Computed values

- a Si vacancy near the interface of nitrided SiO2 on the polar faces of 4H-SiC, 3.2 Å into the 4H-SiC from interface 1, the Si face, (0001), of 4H-SiC against nitrided SiO2: r2SCAN (remark: one site in one model; one charge is only metastable; the same calculation in HSE06 missed its lab check) Fermi level above the 4H-SiC VBM at which charge states -3 and -4 have equal formation energy 2.88 eV